DFT results

cubic molybdenum hexafluoride
functional: r2SCAN+rVV10
energy above hull: 46 meV/atom
cohesive energy: 4.28 eV/atom
density: 2.76 g/cm³
lab value: density 2.88 g/cm³ (body-centred cubic, 278 K)